{"compound": "amorphous InGaZnO4 cooled from the melt at 270 K/ps", "system": "Ga atom (bonded to 4 O; 3.52 Å from the defect) at interstitial H (charge -1; as a hydroxyl; nearest metals Zn at 2.4 Å, Ga at 2.4 Å, Ga at 2.5 Å, In at 2.7 Å and Zn at 2.7 Å)", "method": "LAK on r²SCAN geometries", "remark": "such values missed their lab check; a learned potential made the glass; the structure isn't a minimum in HSE06; it may ionize in a larger cell; metals trap two of the electrons, and in HSE06 such forms are almost never as stable as charge +1", "C_Q (e²qQ/h) of ⁷¹Ga [MHz]": 9.8}
{"compound": "amorphous form of Ga2O3", "system": "Ga atom (bonded to 4 O; 3.77 Å from the defect) at an O vacancy (charge 0; the missing O was bonded to 3 Ga; nearest metals Ga at 1.5 Å, Ga at 1.6 Å, Ga at 2.2 Å, Ga at 3.4 Å and Ga at 3.5 Å)", "method": "LAK on r²SCAN geometries", "remark": "such values missed their lab check; a learned potential made the glass", "C_Q (e²qQ/h) of ⁷¹Ga [MHz]": 16.1}